DFT results

LaRuCo2 (space group R3m) was studied in r2SCAN+rVV10 (remark: doubtful: it includes the strain energy of another functional's geometry), where its energy of formation equals 0.02 eV/atom.

Zirconium substituting for tantalum in tetragonal Na₂LiTaS₄ (space group P4̄2m) (1 in 4) was studied in DSH, where its calculated widest gap near the Fermi level equals 3.939 eV, its calculated gap between filled and empty levels equals 1.969 eV, its net spin moment of the cell equals 1 μB and its largest spin moment on one atom equals 0.187 μB.

Within HSE06, a (110) slab of tetragonal ZrTi₄Fe₅ (space group P4/mmm) (8.4 Å film) is found to have a work function of 4.45 eV.

The (11-20) surface of K4NaAt5 (space group R-3m) (5.0 Å film) was studied in PBEsol, where its electron affinity equals 2.24 eV.